With DFT (PBEsol), we obtain for SiO2 (P6222) (-4.5% uniaxial strain along [1-100]) an energy relative to the unstrained cell of 10.69 meV/atom and a uniaxial stress, positive in tension of -5.068 GPa.

Calculations on PbTi2ZrO6 (lead titanium zirconium oxide) (R32) with SevenNet-0 (machine-learned potential) (remark: without LO-TO splitting) yield a highest zone-center phonon frequency of 584 cm⁻¹.